## twin boundary on (336̄1) in WC-type MoP
PBEsol results
remark: not checked against measurements
GB energy: 1.997 J m-2

## Σ75 (7-51)[11-2] symmetric tilt grain boundary in rock-salt TiN
RPBE results
remark: not checked against measurements
GB energy: 2.008 J m-2

## the asymmetric 22.6° grain boundary (13 -11 3)/(7 13 -9) (Σ13) in fcc Rh
RPBE results
remark: not checked against measurements
GB energy: 1.19 J m-2

## (32-52) twin boundary in WC-type WC
r2SCAN results
remark: not checked against measurements
GB energy: 3.666 J m-2
area-normalised excess volume: 0.29 Å

## [11̄0](552) symmetrical tilt boundary in β-tin
PBEsol results
remark: the same calculation in r2SCAN missed its lab check; may depend on the cell's size; the boundary is a wide layer
GB energy: 0.311 J m-2

## the (312) twin boundary in θ-CuAl2
r2SCAN results
remark: not checked against measurements; may include another fault beside the boundary
GB energy: 0.327 J m-2
area-normalised excess volume: -0.02 Å

## [11̄0] symmetric tilt Σ51(551) GB in face-centred cubic Cu
RPBE results
remark: the same calculation in r2SCAN missed its lab check
GB energy: 0.646 J m-2

## the Σ17 (334)[1-10] symmetric tilt grain boundary in CsCl-type RhAl
r2SCAN results
remark: not checked against measurements; a lower structure may exist
GB energy: 1.72 J m-2
area-normalised excess volume: 0.36 Å

## C11b WSi₂ (1 1̄ 0)/(5 1̄ 1̄2) 70° asymmetric grain boundary
RPBE results
remark: not checked against measurements
GB energy: 1.6 J m-2

## [11̄0] symmetric tilt grain boundary Σ11(332) in fcc-Au
PBEsol results
remark: the same calculation in r2SCAN missed its lab check
GB energy: 0.443 J m-2

## Σ35 (513)[11-2] symmetric tilt grain boundary in fcc Al
r2SCAN results
remark: this method missed its lab check
GB energy: 0.581 J m-2
area-normalised excess volume: 0.39 Å

## Σ3 (112)[1-10] symmetric tilt grain boundary in bcc Ta
PBEsol results
remark: the same calculation in r2SCAN missed its lab check
GB energy: 0.272 J m-2

## the Σ61 (650)[001] symmetric tilt grain boundary in fcc Ir
PBEsol results
remark: the same calculation in r2SCAN missed its lab check
GB energy: 1.535 J m-2

## the Σ5 (310)[001] symmetric tilt grain boundary in bcc Nb
r2SCAN results
remark: this method missed its lab check
GB energy: 1.189 J m-2
area-normalised excess volume: 0.21 Å

## rutile SnO₂ STGB with boundary plane (302) and tilt axis [010]
HSE06 results
remark: not checked against measurements; a lower structure may exist
GB energy: 1.886 J m-2

## symmetrical tilt grain boundary (112̄6)[11̄00] in hcp rhenium
RPBE results
remark: the same calculation in r2SCAN missed its lab check
GB energy: 1.519 J m-2

## the Σ5 (210)[001] symmetric tilt grain boundary in fluorite NiSi2
RPBE results
remark: not checked against measurements; a lower structure may exist
GB energy: 0.784 J m-2

## the Σ59 (7-13)[11-2] symmetric tilt grain boundary in bcc W
PBEsol results
remark: the same calculation in r2SCAN missed its lab check
GB energy: 2.909 J m-2

## Σ25 (430)[001] symmetric tilt grain boundary in fluorite CoSi2
PBEsol results
remark: not checked against measurements; may include another fault beside the boundary; a lower structure may exist; may depend on the cell's size
GB energy: 0.893 J m-2

## Σ13 (431)[-111] symmetric tilt grain boundary in diamond-cubic Ge
HSE06 results
remark: not checked against measurements
GB energy: 0.507 J m-2

## twin boundary on (314̄3) in hcp Zr
PBEsol results
remark: the same calculation in r2SCAN missed its lab check; may depend on the cell's size; the boundary is a wide layer
GB energy: 0.579 J m-2

## Σ11 (113)[1-10] symmetric tilt grain boundary in diamond-cubic C
r2SCAN results
remark: not checked against measurements
GB energy: 2.456 J m-2
excess volume normalized by grain boundary area: 0.40 Å

## the Σ31 (7-32)[11-2] symmetric tilt grain boundary in bcc Mo
r2SCAN results
remark: this method missed its lab check
GB energy: 2.084 J m-2
area-normalised excess volume: 0.26 Å

## Σ3 (110) twist grain boundary in rock-salt TaC
RPBE results
remark: not checked against measurements
GB energy: 2.543 J m-2